Crystal, Symmetry, System, Method, Remark, net magnetic moment μ [μ_B/atom], experiment
Gd₂Co₅IrPt₄, No. 71, -, PBEsol, -, 1.85, -
VSnS₂Te₂, No. 156, -, r²SCAN, -, 0.22, -
PrAuSi, P63mc, -, HSEsol, -, 0.68, -
Ba2RuBO6, Fm-3m, -, v2-sregTM, not the ground state, 0.30, -
Hf₃MnO, No. 221, -, AM05, -, 0.49, -
NiO, No. 166, -2.25% uniaxial strain along [11-20], DD-PBE0, -, 0.00, -
MnIn, P6/mmm, -2% uniaxial strain along [11-20], PBEsol, -, 1.37, -
CoPdNi4, Cmmm, +2.25% biaxial strain in the (001) plane, r²SCAN, -, 0.89, -
DyWO4, Cmmm, -, PBEsol+U, -, 0.67, -
MgYCo4, F-43m, -, HSEsol, -, 0.96, -
L10 IrMn, -, "+2.25% uniaxial strain along [001], other dimensions held", LDA, -, 0.00, -
HfFe₄Au, No. 216, -, HISS, -, 1.79, -
Na2MnSnCl6, R3, on the lattice of Na2MnSnBr6, HISS, -, 0.50, -
Ni₄Au, No. 166, at 8 GPa, HSEsol, doubtful: the cell isn't fully relaxed, 0.70, -
CuNi₂Co₃, No. 123, on the lattice of PtNi2Co3, r2SCAN+rVV10, -, 1.19, -
Fe₃Ge, No. 221, -, LDA, -, 1.49, "saturation moment per atom 1.65 μB (cubic L1_2 (ε1), 0 K)"